We ran HSE on Tl₃Sc₂CrS₆ (C2/m) and found that its computed smallest direct band-gap energy E_g,dir is 1.04 eV and its computed fundamental gap including spin–orbit effects is 0.94 eV.
When Rb2KInCl4 (P2/m) is calculated with HSE, the computed bandgap energy is 4.11 eV.
When La₂Pd₃Ga₅ (Ibam) is calculated with r²SCAN, the unscreened Drude plasma frequency ħω_p is 2.80 eV, the minimum unscreened plasma energy over polarizations is 2.39 eV, the lowest plasmon frequency is 13.21 eV, the negative of the ratio of the real to the imaginary part of the permittivity at 633 nm is 0.22, the absorptance averaged over the solar spectrum in the opaque limit is 41 % and the T_vis of a 10 nm film is 32 %.
We ran r²SCAN on CuAgZn₂ (P4/mmm) and found that its unscreened Drude plasma frequency ħω_p is 8.98 eV, its minimum unscreened plasma energy over polarizations is 8.44 eV, its lowest plasmon frequency is 11.73 eV, its negative of the ratio of the real to the imaginary part of the permittivity at 633 nm is 4.4, its absorptance averaged over the solar spectrum in the opaque limit is 19 % and its T_vis of a 10 nm film is 48 %.
We ran r2SCAN+rVV10 on Pb₃Bi₂Te₆ (R-3m) and found that its computed bandgap energy is 0.85 eV.
We ran r²SCAN on α-Mg₄B₂S₆O₂₅ and found that its incompressibility is 62 GPa.
We ran r²SCAN on V₃W (Immm) and found that its average Bader volume of V is 11.8 Å^3 and its average Bader volume of W is 20.3 Å^3.
We ran r²SCAN on Y₄NSe₂S (P2/m) and found that its absorption cross section per particle volume (C_abs/V) for a small sphere immersed in water, 400 to 700 nm is 29 μm²/μm³ and its absorption cross section per particle volume (C_abs/V) for a small sphere immersed in water, 700 to 1350 nm is 8.7 μm²/μm³.